First-principles data

| Crystal | Symmetry | Theory | Result |
|---|---|---|---|
| Na₂Tl₃GaO₄ | P1 | r²SCAN | computed least direct gap 2.20 eV |
| RbOH·2H₂O | I4mm | r2SCAN+rVV10 | computed least direct gap 5.78 eV |
| dirubidium pentafluoroaluminate | P4/mmm | HSE | computed least direct gap 8.37 eV |
| CsGa₃ | I-4m2 | HSE | computed least direct gap 0.72 eV |
| RbAlTi₂O₆ | C2/m | r2SCAN+rVV10 | computed least direct gap 3.56 eV |
| Ca₂PdN₂ | Cmc2₁ | HSEsol | computed least direct gap 2.51 eV; density 5.17 g/cm³; energy above competing phases 95 meV/atom |
| Rb₃Pt₂Sc₃S₁₀ | Cm | HSE | computed least direct gap 2.34 eV |
| ScOBr·H₂O | P2₁/m | r2SCAN+rVV10 | computed least direct gap 4.25 eV |
| Tl₂AgCoF₆ | Fm-3m | r²SCAN | computed least direct gap 1.69 eV |
| Ba₂PbSnO₆ | Fm-3m | HSE | computed least direct gap 0.88 eV |
| CrVO4-type titanium(III) orthophosphate | - | r²SCAN | computed least direct gap 1.15 eV |
| Tl2Ba2Se3 | R-3m | HSE | computed least direct gap 2.47 eV |